DFT results

formula  symmetry  theory  remark  energy of mixing ΔE_mix (reference states: SnSi3O8 and SnHf3O8, both in space group C2/m) [meV/atom]
triclinic HfSnSi2O8  P-1  HSE06  doubtful: it includes the strain energy of another functional's geometry  53.31